First-principles data

Ir(CH2CHCH2)2(CH2CCH2)(a) → Ir(CH2CHCH2)2(a) + CH2CCH2(a) on the iridium (111) surface by harmonic transition-state theory on RPBE//rev-vdW-DF2 (remark: only an estimate, as no saddle converged; further bonds break past the saddle) → base-10 logarithm of the forward reaction rate constant in s⁻¹ at 200 °C 12.6, base-10 logarithm of the forward reaction rate constant in s⁻¹ at 300 °C 12.6, base-10 logarithm of the forward reaction rate constant in s⁻¹ at 400 °C 12.6, log10 of the backward rate constant in site⁻¹ s⁻¹ at 300 °C and unit coverages 8.0
vapor-phase elimination of atomic H from TaH2F3 to give TaHF3 by B2GP-PLYP-D3(BJ)//ωB97X-D3(BJ) (remark: not checked against measurements) → energy required to break the bond at T = 0 K 2.77 eV
amorphous SiO2 with 4.1 OH per nm², reaction O-H* + MoOF4 → O-MoOF3* + HF, 1.45 nm² cell by r²SCAN+rVV10 (remark: one patch of a glass that a learned potential made; the slab has a lower form) → bond distance of the new Mo-O bond in the final state 1.87 Å
gas-phase reaction BBr3(OMe2) → BBr3 + Me2O by ωB97M(2)//PBE0-D3(BJ) (remark: this method missed its lab check) → reaction enthalpy for bond cleavage at 298 K 61.7 kJ/mol
niobium disilicide (P6_222), Si randomly substituted for Nb, 3.2 per 100 lattice sites, or 10% of the Nb sites by DFT-PBEsol (remark: many defects may have changed form on relaxing) → root mean square deviation (RMSD) of atomic positions from the lattice sites 0.13 Å, largest principal strain against the perfect crystal at equal volume (in any cell, uncertain by up to 2 points) 0.5 %
gaseous Re(O)H, name: hydridooxorhenium by B2GP-PLYP-D3(BJ)//ωB97X-D3(BJ) (remark: the singlet is spin-contaminated, so the true gap is probably about twice this; a ground state's spin is unsure) → E(singlet) − E(triplet) 0.27 eV
3C-gallium monophosphide, W at an interstitial site, with the pure elements as reservoirs by r²SCAN with HSE06 band edges (remark: a lower state may be missing; not checked against measurements) → defect formation energy at mid-gap 4.98 eV, most stable charge state with the Fermi level at midgap 0.00 e
reduced-density amorphous InGaZnO4 (ρ = 5.24 g cm⁻³), In atom (with a share of the trapped electrons; neighbours O at 2.17, 2.23, 2.25 and 2.35 Å; nearest metal Ga at 2.70 Å; 1.94 Å from the defect) at an O vacancy (charge 0; the missing O was bonded to 1 In, 1 Ga and 1 Zn; nearest metals Ga at 1.5 Å, In at 1.9 Å, Zn at 3.0 Å, Zn at 3.4 Å and Zn at 3.7 Å) by DFT (r2SCAN) (remark: not checked against measurements; a learned potential made the glass; with the core hole its sign may differ) → In 1s binding energy shift without final-state effects, relative to the In average in the defect-free film 0.63 eV, In 1s binding energy shift in the initial-state approximation, relative to the same atom without the defect 0.19 eV
amorphous Si3N4 surface with 4.3 NH2 nm⁻² and 4.3 NH nm⁻², reaction [C5H7O2]* + Mo(cht)(CO)3 → [C5H7O2]Mo(cht)(CO)2* + CO (Mo(cht)(CO)3 = tricarbonyl(cycloheptatriene)molybdenum) at a full inhibitor layer of acetylacetone (enol) (bound by Hacac + NH2* → C5H7O2* + NH3; 3.4 per nm²), 1.16 nm² cell, gas at 10 Pa by transition-state theory on rev-vdW-DF2//r²SCAN+rVV10 (remark: not checked against measurements; an unconfirmed saddle; its edge-sharing tetrahedra may be unusually reactive; one patch of a glass that a learned potential made; the slab has a lower form; with estimated vibrations) → Arrhenius activation energy of the reaction from the adsorbed state at 250 °C 1.34 eV, base-10 logarithm of the unimolecular rate constant from the adsorbed state in s⁻¹ at 250 °C 0.4, decadic logarithm of the reverse reaction rate constant, k in s⁻¹, at 250 °C 9.6, lg of the reactive collision probability at the surface at 250 °C -13.1
zinc-blende GaAs (F-43m), interstitial Mn by DD-RSH-CAM (remark: a lower state may be missing; spin-orbit coupling matters here, and is left out; less sure for a partly filled d or f shell; this method missed its lab check) → double donor level (+1/+2) above Ev 1.57 eV, double donor level (+1/+2) below Ec 0.01 eV
substitutional F at the O site in a-InGaZnO with In:Ga:Zn = 1:1:2, at an O site originally bonded to Zn at 1.88 Å, Zn at 1.88 Å, In at 2.08 Å, Fermi level at the conduction band minimum, against ½F2 and ½O2 by HISS (remark: a learned potential made the glass; not checked against measurements; one site in one model; may include the glass's own relaxation) → formation energy of the defect in the +1 charge state -0.54 eV
Ru(0001) with 4.0×10¹⁴ F/cm² on its terrace, etch step *RuO2F + *F → RuO2F2(g) (the Ru is an adatom, and takes F from the terrace), 1.01 nm² cell by RPBE//r²SCAN+rVV10 (remark: not checked against measurements) → ΔEr for forming the separated products 3.32 eV